r2SCAN gives an In atom (with a share of the trapped electrons; neighbours O at 2.09, 2.11, 2.18 and 2.39 Å; nearest metal In at 2.68 Å; 4.05 Å from the defect) at interstitial H (charge -1; as a hydroxyl; nearest metals Ga at 2.5 Å, Zn at 2.7 Å, In at 3.0 Å, In at 3.2 Å and Zn at 3.6 Å) in InGaZnO4 in the amorphous phase (remark: not checked against measurements; a learned potential made the glass; metals trap two of the electrons, and in HSE06 such forms are almost never as stable as charge +1; includes a lasting rearrangement of the glass; without the cell's charged background, about 0.2 eV higher per unit of positive charge; with the core hole its sign may differ) an initial-state In 1s binding-energy shift (relative to its element's mean in the defect-free film) of 0.06 eV and an initial-state In 1s binding-energy shift (relative to the same atom without the defect) of 0.26 eV.